Calculated properties

Crystal, Case, Functional, Remark, Lowest-formation-energy charge state across the whole amorphous In3GaZn2O8 band gap [e]
V_O with added Cl near the a-Al2O3/a-In3GaZn2O8 interface, 0.4 Å from interface 1 on the amorphous Al2O3 side, HISS, one site in one model; shallow levels aren't counted, 1
V_O defect in the interface region of a-HfO2 on a-In3GaZn2O8, 1.2 Å from interface 1 on the amorphous In3GaZn2O8 side, HSE06 hybrid DFT, one site in one model; shallow levels aren't counted; the defect moves or rebonds away from this site; a lower structure may be missing, 2